crystal & space group & case & experimental value & theory & remark & enthalpy of formation [eV per atom] \\
\hline
monoclinic Ti2FeS4 & #12 & - & - & GGA-PBEsol & - & -1.27 \\
ReMoSe2S2 & - & 2D sheet & - & DFT-LDA & doubtful: it includes the strain energy of another functional's geometry & -0.58 \\
In5As3Sb2 & Imm2 & - & - & revPBE & doubtful: it includes the strain energy of another functional's geometry & -0.20 \\
MgCdCl4 & C2/m & sheet, 1 layer & - & PBEsol+D3 & - & -1.59 \\
monoclinic Sn2Si2CGe3 & #6 & - & - & RPBE & - & 0.25 \\
orthorhombic Sn3Co2Fe & #51 & - & - & PET-OMat-S (machine-learned potential) & - & -0.05 \\
tetradymite-type Bi2Se2Te & - & - & formation enthalpy = -128 kJ/mol & r²SCAN+D3(BJ) & doubtful: it includes the strain energy of another functional's geometry & -0.35 \\
Ni3Sn2Sb2 & C2/m & - & - & MACE-MPA-0 (machine-learned potential) & - & -0.20 \\